Calculations on Sc2Mn2Ga2C (space group C2/m) with r²SCAN yield a d_min(Mn–first shell) of 1.831 Å and a longest Mn–X distance (X = first-shell neighbor) of 1.831 Å.